- polar orthorhombic (Pca21) Hf0.5Zr0.5O2 with Ce on 6.25% of the cation sites, (001) film at -2% biaxial strain, one quasi-random Hf15Zr15Ce2O64 cell: r²SCAN+rVV10 average Bader charge of Ce 2.41 e, average Bader charge of Hf 2.73 e, average Bader charge of Zr 2.69 e, average Bader charge of O -1.34 e
- Ce-doped monoclinic ZrO2 (P21/c) with 6.25% of cation sites substituted, epitaxially strained to the (001) plane of the polar phase at +3% biaxial strain, in its own lowest-energy orientation, single Zr30Ce2O64 SQS: r²SCAN+rVV10 average Bader charge of Ce 2.41 e, average Bader charge of Zr 2.68 e, average Bader charge of O -1.33 e
- non-polar orthorhombic (Pbcn) HfO2 with Ce on 6.25% of the cation sites, clamped to the polar phase's (111) plane at +1% biaxial strain, in its own lowest orientation, one quasi-random Hf30Ce2O64 cell: r²SCAN+rVV10 average Bader charge of Ce 2.43 e, average Bader charge of Hf 2.73 e, average Bader charge of O -1.36 e